{"formula": "Pt2Mo-type VNi2", "sg": "Immm", "case": "(010) surface, 8.8 Å film", "xc": "optB86b-vdW", "remark": "doubtful: it includes the strain energy of another functional's geometry", "surface energy [J/m²]": 3.23}
{"formula": "PbSi5Ge3C3", "sg": "Cm", "xc": "PET-MAD-S 1.6 (machine-learned potential)", "formation energy [eV per atom]": 0.37}
{"formula": "VMo3N4", "sg": "P-3m1", "case": "neutral molybdenum-site vacancy (v_Mo) (site 1 of 2), relative to the pure elements, supercell of 32 atoms", "xc": "PET-OMat-S (machine-learned potential)", "formation energy [eV]": 1.20}
{"formula": "Pb2SeTe", "sg": "P1", "case": "neutral tellurium on the lead site (TePb) (site 5 of 6), supercell of 24 atoms", "xc": "DFT-r2SCAN", "mean outward shift of the defect site's first shell of neighbours [Å]": 0.025, "largest shift of a host atom [Å]": 0.373}
{"formula": "TaSi4C5", "sg": "P3m1", "case": "neutral Si vacancy (site 2 of 4), 40-atom cell", "xc": "DFT-PBEsol", "density of states within about 0.4 eV of the Fermi level [states/eV per atom]": 0.237}
{"formula": "rock-salt PbSe", "sg": "Fm-3m", "case": "neutral Pb vacancy, 32-atom cell", "xc": "DFT-PBE", "mean outward shift of the defect site's first shell of neighbours [Å]": 0.050, "largest shift of a host atom [Å]": 0.072}
{"formula": "AgTeSe2", "sg": "I4/mmm", "xc": "PET-OMAD-S (machine-learned potential)", "elastic Debye temperature [K]": 196.6}
{"formula": "MgCd2Te3", "sg": "P3m1", "case": "(11-20)-oriented surface, 7.0 Å thin film", "xc": "DFT (LDA)", "remark": "doubtful: it includes the strain energy of another functional's geometry", "surface energy [J/m²]": 0.41}